Simulation summary

ZrTi₅N₆ [#123], neutral native N interstitial, vs. pure elements, 48 atoms/cell; DFT-r2SCAN; formation energy E_f 3.16 eV
MgPd₇Te₂ [#139], neutral missing Pd atom (8-fold site), vs. pure elements, 30 atoms/cell; DFT-r2SCAN; formation energy E_f 0.35 eV
ZrTiMoCu [#216], neutral Cu antisite on the Zr site, vs. pure elements, 32 atoms/cell; DFT-PBEsol; formation energy E_f 1.29 eV
W2MoReS8 [Imm2], neutral Re-on-W antisite, 24-atom cell, from the pure elements; MS1 (remark: doubtful: it includes the strain energy of another functional's geometry); formation energy E_f 1.77 eV
Ta4CoAl [P4/mcc], neutral Ta vacancy, 24-atom cell, from the pure elements; optPBE-vdW (remark: doubtful: it includes the strain energy of another functional's geometry); formation energy E_f 3.10 eV
Ta₂Ru₃In [#123], neutral In antisite on the Ru site (next to 6 Ru and 8 Ta), vs. pure elements, 24 atoms/cell; DFT-HSE06 (remark: doubtful: it includes the strain energy of another functional's geometry); formation energy E_f 3.07 eV
CaAuZn₂Ge [#107], neutral missing Au atom, vs. pure elements, 25 atoms/cell; DFT-r2SCAN; formation energy E_f 1.77 eV
Nb₂PtPd₉ [#123], neutral missing Pd atom (site 3 of 4), vs. pure elements, 24 atoms/cell; DFT-HSE06 (remark: doubtful: it includes the strain energy of another functional's geometry); formation energy E_f 2.30 eV
GeSi₂C₃ [#8], neutral missing C atom (site 3 of 3), vs. pure elements, 54 atoms/cell; DFT-HSE06; formation energy E_f 2.78 eV
Mg3Cd2HgTe6 [Cm], neutral Hg-on-Te antisite (site 5 of 6), 36-atom cell, from the pure elements; LAK (remark: doubtful: it includes the strain energy of another functional's geometry); formation energy E_f 2.24 eV
CaNi₄Al₈ [#12], neutral missing Ni atom, vs. pure elements, 26 atoms/cell; DFT-HSE06 (remark: doubtful: it includes the strain energy of another functional's geometry); formation energy E_f 2.33 eV
Sn₂Ge₃Se₄Te [#8], neutral Se antisite on the Sn site (next to 4 Se and 2 Te), vs. pure elements, 30 atoms/cell; DFT-HSE06 (remark: doubtful: it includes the strain energy of another functional's geometry); formation energy E_f 1.61 eV
TaCuGe [#62], neutral missing Ge atom, vs. pure elements, 24 atoms/cell; PET-MAD-S 1.6 (machine-learned potential); formation energy E_f 1.72 eV
Hf₃SnSSe₇ [#156], neutral missing Se atom (site 5 of 7), vs. pure elements, 36 atoms/cell; rVV10 (remark: doubtful); formation energy E_f 3.44 eV
TlCdSb [#62], neutral Cd antisite on the Tl site, vs. pure elements, 24 atoms/cell; DFT-PBEsol; formation energy E_f 0.62 eV
TiNb2WAl12 [Cmm2], neutral Ti-on-Al antisite (next to 8 Al, 2 Ti and 2 W), 48-atom cell, from the pure elements; r²SCAN-L (remark: doubtful: it includes the strain energy of another functional's geometry); formation energy E_f 0.70 eV